First-principles data

Crystal  Symmetry  System  Theory  Remark  Result  measured
O5VW  I4mm  at a pressure of 20 GPa  r²SCAN+rVV10  -  density of states within about 0.2 eV of the Fermi level 0.275 states/eV per atom  -
Mo5Ag  P2/m  +2% uniaxial strain along [001], other dimensions held  GGA-PBE  -  density of states within about 0.2 eV of the Fermi level 0.674 states/eV per atom; energy relative to the unstrained cell 5.627 meV/atom; uniaxial stress, positive in tension 5.696 GPa  -
HgSbSe2  R-3m  using the HgSbS2 cell parameters  GGA-PBE  -  density of states within about 0.2 eV of the Fermi level 0.464 states/eV per atom; mean Fermi velocity 7.299 10⁵ m/s  -
WSnSe4  P-6m2  -  LAK  -  density of states within about 0.2 eV of the Fermi level 0.230 states/eV per atom  -
GdTe2Y  P-6m2  +2.4% biaxial strain parallel to (11-20)  GGA-PBEsol  doubtful  density of states within about 0.2 eV of the Fermi level 1.168 states/eV per atom; spin polarisation near the Fermi level -42.09 %  -
Ag3Cu3Sn2  Pmm2  -  GGA-PBE  -  density of states within about 0.2 eV of the Fermi level 0.261 states/eV per atom  -
C15 Zn2Zr  Fd-3m  at a pressure of 2 GPa  r²SCAN  -  density of states within about 0.2 eV of the Fermi level 1.232 states/eV per atom; melting point 1435 K  Zn2Zr (fcc, Fd-3m) at ambient pressure: melting point = 1454 K
Ga2STe  P4/mmm  -  GGA-PBE  doubtful  density of states within about 0.2 eV of the Fermi level 0.394 states/eV per atom; mean Fermi velocity 6.937 10⁵ m/s  -
TaZrN2  P3m1  at 6 GPa  GGA-PBE  -  density of states within about 0.2 eV of the Fermi level 0.719 states/eV per atom; mean Fermi velocity 2.898 10⁵ m/s  -
Au2Ge2Te5  P-3m1  using the Ge2Ga2Te5 cell parameters  LDA  doubtful  density of states within about 0.2 eV of the Fermi level 0.540 states/eV per atom  -
GeHfSiTi  Pmmm  -  r²SCAN+rVV10  -  density of states within about 0.2 eV of the Fermi level 0.476 states/eV per atom  -
Cu2La  P6/mmm  at a pressure of 4.5 GPa  GGA-PBE  -  density of states within about 0.2 eV of the Fermi level 0.603 states/eV per atom; mean Fermi velocity 5.340 10⁵ m/s  -